First-principles data

orthorhombic HfGe (Pnma, #62), neutral vacant hafnium site; DFT-r2SCAN; energy to create a vacancy of the most electropositive constituent: 2.62 eV; total magnetic moment difference (cell with one vacancy minus perfect cell): 0.00 Bohr magnetons